Compound	System	Theory	Remark	Length of the shortest aluminum–oxygen bond [Å]	Longest Al–O bond length [Å]	Al-F bond distance [Å]	d(Al–F_ads) [Å]
amorphous Al2O3 bearing 7.2 fluorine atoms per square nanometer	surface Al atom (bonded to 4 O and F, and to F of the adsorbate; 1.7 Å below the adsorbate-free surface's top heavy atom) beside intact adsorbed XeF2, areal coverage of 0.90 per square nanometer	r2SCAN+rVV10	one small patch, and a learned potential made the glass; the surface is metastable, as it has a lower form; at best metastable, as a reacted form is lower	1.83	2.10	1.83	1.85